Simulation summary

## SbAs(11$\bar{2}$0) surface in R3m, 10.1 Å film
DFT-PBEsol results
surface energy σ: 0.52 J m⁻²

## Pt4Pd in C2/m, (100) surface, 8.0 Å film
PET-MAD-S 1.6 (machine-learned potential) results
surface energy σ: 1.91 J m⁻²

## orthorhombic WP$_2$(010) surface, 16.7 Å film
DFT-PBEsol results
surface energy σ: 1.71 J m⁻²

## chalcopyrite ZnSnP$_2$(110) surface, 7.9 Å film
DFT-PBE results
remark: doubtful: it includes the strain energy of another functional's geometry
surface energy σ: 0.74 J m⁻²

## Ga$_2$Al$_2$N$_3$As(010) surface in Cm, 5.1 Å film
SevenNet-0 (machine-learned potential) results
surface energy σ: 0.53 J m⁻²

## PtCuSn$_2$(10$\bar{1}$0) surface in P$\bar{3}$m1, 3.5 Å film
DFT (LDA) results
surface energy σ: 1.04 J m⁻²

## C54 TiGe$_2$(010) surface, 10.7 Å film
MACE-MPA-0 (machine-learned potential) results
surface energy σ: 1.36 J m⁻²

## Mn$_3$Ir(10$\bar{1}$0) surface in P6$_3$/mmc, 4.4 Å film
revPBE results
remark: doubtful: it includes the strain energy of another functional's geometry
surface energy σ: 2.61 J m⁻²

## HfNbCN in R3m, (11-20) surface, 6.3 Å film
r²SCAN+rVV10 results
remark: doubtful: it includes the strain energy of another functional's geometry
surface energy σ: 3.48 J m⁻²

## NaAlSSe(11$\bar{2}$0) surface in R3m, 12.6 Å film
PET-OMAD-S (machine-learned potential) results
surface energy σ: 0.49 J m⁻²

## Ga$_3$As$_2$Bi(100) surface in I$\bar{4}$m2, 6.3 Å film
MACE-MPA-0 (machine-learned potential) results
surface energy σ: 0.42 J m⁻²

## Sc2Ni2Sn in P4/mbm, (100) surface, 7.1 Å film
PW91 results
remark: doubtful: it includes the strain energy of another functional's geometry
surface energy σ: 1.59 J m⁻²

## CoNiF$_4$(010) surface in Cmmm, 6.7 Å film
r²SCAN+rVV10 results
remark: doubtful: it includes the strain energy of another functional's geometry
surface energy σ: 0.49 J m⁻²

## TiMoSi$_2$(010) surface in P$\bar{6}$m2, 7.3 Å film
DFT (LDA) results
remark: doubtful: it includes the strain energy of another functional's geometry
surface energy σ: 2.36 J m⁻²

## HfSnO$_4$(010) surface in Pnc2, 4.9 Å film
SevenNet-l3i5 (machine-learned potential) results
surface energy σ: 1.59 J m⁻²

## NbCo$_2$Al(110) surface in P4/mmm, 7.9 Å film
MACE-MPA-0 (machine-learned potential) results
surface energy σ: 2.08 J m⁻²